compound & symmetry & theory & width of the photon-energy range with hyperbolic dispersion [eV] & avg. Im ε_inter for λ from 800 to 2500 nm \\
\hline
Sr3In2Ga2 & C2/m, #12 & r2SCAN & 0.29 & 22 \\
MgIrGe & P4/nmm, #129 & r2SCAN & 0.00 & 9.2 \\
Ru3Rh & Pmm2 & r2SCAN & 0.00 & 61 \\
La2Cu3Ge & Fmmm, #69 & r2SCAN & 0.00 & 40 \\